Zn<sub>4</sub>IrY (F-43m, cubic), Ir<sub>Zn</sub><sup>0</sup> center, 24-atom cell, from the pure elements by rev-vdW-DF2 (remark: doubtful: it includes the strain energy of another functional's geometry) -> defect formation energy 1.00 eV
Zn<sub>5</sub>HgS<sub>3</sub>Se<sub>3</sub> (Pmm2, orthorhombic), Hg<sub>S</sub><sup>0</sup> center (site 3 of 3), 24-atom cell, from the pure elements by PBEsol+D3 (remark: doubtful: it includes the strain energy of another functional's geometry) -> defect formation energy 3.21 eV
AuPd<sub>2</sub>AgO<sub>4</sub> (P2/m, monoclinic), Ag<sub>Pd</sub><sup>0</sup> center (6-fold site), 24-atom cell, from the pure elements by PBEsol -> defect formation energy 1.42 eV
GaInPSb (Cm, monoclinic), V<sub>In</sub><sup>0</sup> center (next to 1 P and 3 Sb), 36-atom cell, from the pure elements by PET-OMat-S+D3(BJ) (machine-learned potential) -> defect formation energy 1.52 eV
Ba2H3I (P-3m1), neutral F interstitial, 24-atom cell, from the pure elements by PBEsol -> defect formation energy -2.72 eV
SnPb<sub>4</sub>S<sub>5</sub> (C2/m, monoclinic), V<sub>Pb</sub><sup>0</sup> center (site 1 of 2), 30-atom cell, from the pure elements by r2SCAN+rVV10 -> defect formation energy 1.49 eV
InPt<sub>4</sub>P (P4/mmm, tetragonal), Pt<sub>In</sub><sup>0</sup> center, 24-atom cell, from the pure elements by TM (remark: doubtful: it includes the strain energy of another functional's geometry) -> defect formation energy 2.15 eV
AlZr<sub>4</sub>C<sub>3</sub> (P6<sub>3</sub>/mmc, hexagonal), V<sub>C</sub><sup>0</sup> center (site 1 of 2), 48-atom cell, from the pure elements by HSE06 (remark: doubtful: it includes the strain energy of another functional's geometry) -> defect formation energy 1.82 eV
SnTaHfSe<sub>6</sub> (Cm, monoclinic), V<sub>Se</sub><sup>0</sup> center (next to 2 Hf and 1 Ta), 27-atom cell, from the pure elements by BEEF-vdW (remark: doubtful: it includes the strain energy of another functional's geometry) -> defect formation energy 1.92 eV
HfVF6 (Fm-3m), neutral F vacancy, 32-atom cell, from the pure elements by TM (remark: doubtful: it includes the strain energy of another functional's geometry) -> defect formation energy 6.59 eV
Zn<sub>8</sub>Cu<sub>3</sub>Ca<sub>3</sub> (C2/m, monoclinic), V<sub>Cu</sub><sup>0</sup> center (4-fold site), 28-atom cell, from the pure elements by HSE06 (remark: doubtful: it includes the strain energy of another functional's geometry) -> defect formation energy 0.41 eV
Al<sub>5</sub>NAs<sub>4</sub> (Cm, monoclinic), As<sub>Al</sub><sup>0</sup> center (site 2 of 5), 50-atom cell, from the pure elements by HSE06 (remark: doubtful: it includes the strain energy of another functional's geometry) -> defect formation energy 2.79 eV
Ga<sub>8</sub>P<sub>3</sub>As<sub>2</sub>Sb<sub>3</sub> (P3m1, trigonal), Ga<sub>Sb</sub><sup>0</sup> center (site 3 of 3), 48-atom cell, from the pure elements by PBEsol+D3 (remark: doubtful: it includes the strain energy of another functional's geometry) -> defect formation energy 0.62 eV
Au<sub>5</sub>Pd<sub>5</sub>Mg<sub>2</sub> (C2/m, monoclinic), Mg<sub>Pd</sub><sup>0</sup> center (next to 6 Au, 2 Mg and 4 Pd), 36-atom cell, from the pure elements by r2SCAN+rVV10 (remark: doubtful) -> defect formation energy -1.01 eV
AgNiS<sub>4</sub> (P2/c, monoclinic), Ni<sub>Ag</sub><sup>0</sup> center, 24-atom cell, from the pure elements by r2SCAN -> defect formation energy -0.05 eV
Al<sub>5</sub>Ni<sub>2</sub>PtCo<sub>2</sub> (P4mm, tetragonal), Al<sub>Ni</sub><sup>0</sup> center (site 1 of 2), 40-atom cell, from the pure elements by r2SCAN (remark: doubtful) -> defect formation energy 2.00 eV